HSE06 on r2SCAN+rVV10 geometries gives wurtzite Al0.83Sc0.17N with In on 4.17% of the cation sites (stress-free, one quasi-random Al38Sc8In2N48 cell, lowest unconstrained path found for polarization reversal in 48 formula units) a calculated band gap (at the transition state) of 4.39 eV.

DFT-PBEsol predicts that wz-AlN with a cation-site Sc concentration of 45.8% (0 GPa, Al26Sc22N48 quasirandom supercell, single configuration) (remark: the same calculation in HSE06 missed its lab check) has a calculated band gap (counting any defect levels) of 2.45 eV.

HSE06 on r2SCAN+rVV10 geometries predicts that perovskite SrTiO3:Ba (3 Ba_Sr per 4 f.u.) (lowest arrangement found, (001) film clamped to the lattice of SrRuO3, space group P4mm) (remark: not checked against measurements; for one orientation of the dopants) has a calculated band gap of 3.39 eV.

hybrid DFT (HSE06) gives Hf0.5Zr0.5O2 with the monoclinic P21/c structure, Co acceptors on 6.25% of the cation sublattice, O-site vacancies (3.12%) providing charge compensation (0 GPa, Hf15Zr15Co2O62 quasirandom supercell, single configuration) (remark: not checked against measurements) a calculated band gap (counting any defect levels) of 4.53 eV.

DFT (LDA) gives antipolar orthorhombic (Pbca) HfO2 with Zr on 75% of the cation sites, with the dopants filling adjacent cation planes in turn, normal to the polar phase's c axis (stress-free, Zr24Hf8O64 cell) a calculated band gap (counting any defect levels) of 3.89 eV.

HSE06 on r2SCAN+rVV10 geometries gives polar orthorhombic (Pca21) HfO2 with Sn on 6.25% of the cation sites and uncompensated vacancies on 3.12% of the O sites (stress-free, one quasi-random Hf30Sn2O62 cell, uniform polarization reversal with the polar and spacer layers swapping roles) (remark: another path to the same state is lower) a calculated band gap (at the transition state) of 4.06 eV.

HSE06 on r2SCAN+rVV10 geometries predicts that AbA-BcB-AbA-stacked 3-layer WS2 (sites labeled bottom to top, uppercase for anions and lowercase for cations) (remark: not checked against measurements) has a calculated band gap of 1.77 eV.

hybrid DFT (HSE06) gives In-doped tetragonal (P42/nmc) HfO2 with In on 6.25% of cation sites and compensating vacancies on 1.56% of O sites (0 GPa, Hf30In2O63 quasirandom supercell, single configuration) (remark: not checked against measurements; the tetragonal cell is distorted, and is tetragonal only on average) a calculated band gap (counting any defect levels) of 5.21 eV.

HSE06 on r2SCAN+rVV10 geometries gives layered hexagonal (held flat) AlN with B on 8.33% of the cation sites, with the dopants confined to every second basal plane (stress-free, Al44B4N48 cell) (remark: this method missed its lab check) a calculated band gap (counting any defect levels) of 4.78 eV.

DD-PBE0 on r2SCAN+rVV10 geometries gives Sn-substituted anatase TiO2 (1 Sn on Ti sites per 16 formula units) (P-4m2, cell relaxed at zero pressure) (remark: not checked against measurements) a calculated band gap of 3.60 eV.

DFT (LDA) predicts that cubic zinc-blende Al0.83Sc0.17N with 2.08% of the cations substituted by La (0 GPa, Al39Sc8LaN48 quasirandom supercell, single configuration) (remark: the same calculation in HSE06 missed its lab check) has a calculated band gap (counting any defect levels) of 2.53 eV.

DFT (r2SCAN) gives cubic zinc-blende Al0.83Sc0.17N with 4.17% of the cations substituted by La (0 GPa, Al38Sc8La2N48 quasirandom supercell, single configuration) (remark: the same calculation in HSE06 missed its lab check) a calculated band gap (counting any defect levels) of 2.99 eV.